Simulation summary

Compound & System & Functional & N local-mode frequency, lower of two normal to the migration path, host frozen [cm⁻¹] & Frequency ν of the stiffer of the two N vibrations perpendicular to the diffusion path, host held fixed [cm⁻¹] \\
\hline
transition state for N penetration into the Mo(110) surface & 5.3 nitrogen adatoms per square nanometer (3 per cell), all left on the surface but the most weakly bound, which is between its best surface site and its best buried site no deeper than 2.15 Å & rev-vdW-DF2 & 417 & 670 \\